The (001) surface of weberite-type La3TaO7 [Cmcm] (ending in 2 O over LaTa and, on the other side, ending in La2O3 over 2 O) was studied in DFT (r2SCAN), where its surface energy averaged over both terminations equals 1.06 J/m2, its position of filled surface states above the valence band edge equals 0.12 eV and its average isotropic surface stress (positive = tensile) equals 0.1 N/m.

The (110) surface of A15 Mo3Si [Pm-3n] (ending in Si over Mo and, on the other side, ending in Mo over Mo and Mo) was studied in DFT (r2SCAN), where its surface energy averaged over both terminations equals 2.88 J/m2 and its average isotropic surface stress (positive = tensile) equals 2.9 N/m.

Within DFT (r2SCAN), the (101̄0) ψ-Au₃In₂ surface (terminated by a half layer of AuIn, with Au beneath and, on the other side, terminated by a half layer of AuIn, with AuIn beneath) is found to have a surface energy averaged over both terminations of 0.82 J/m2 and an average isotropic surface stress (positive = tensile) of 1.4 N/m.

Within r²SCAN+rVV10, the (1 1 2) tetragonal Ag₂CdSiTe₄ surface [I4̄2m] (Te-terminated, with Ag₂CdSi beneath and, on the other side, terminated by 2 Te, with Te beneath) is found to have a surface energy averaged over both terminations of 0.48 J/m2 and an average isotropic surface stress (positive = tensile) of -0.1 N/m.

Within DFT (r2SCAN), the (0001) surface of Co5Ni [P-62m] (ending in Co2Ni over 3 Co and, on the other side, ending in 3 Co over Co2Ni) is found to have a surface energy averaged over both terminations of 2.27 J/m2 and an average isotropic surface stress (positive = tensile) of 2.2 N/m.

Within DFT (r2SCAN), the (001) surface of Fe3CoAl4 [P4/mmm] (ending in Fe over Al, Fe, Al and Co and, on the other side, ending in Al over Fe, Al and Co) is found to have a surface energy averaged over both terminations of 2.66 J/m2 and an average isotropic surface stress (positive = tensile) of 1.6 N/m.

the (1 0 1) tetragonal BaNi₂P₄ surface [I4/mmm] (Ba-terminated, with NiP beneath and, on the other side, NiP-terminated, with 2 P beneath) was studied in DFT (r2SCAN), where its surface energy averaged over both terminations equals 0.97 J/m2 and its average isotropic surface stress (positive = tensile) equals 0.3 N/m.

the (0 0 1) tetragonal NbPt₂Zn surface [P4/mmm] (Zn-terminated, with Pt beneath and, on the other side, Pt-terminated, with Nb beneath) was studied in DFT (r2SCAN), where its surface energy averaged over both terminations equals 1.69 J/m2 and its average isotropic surface stress (positive = tensile) equals 1.0 N/m.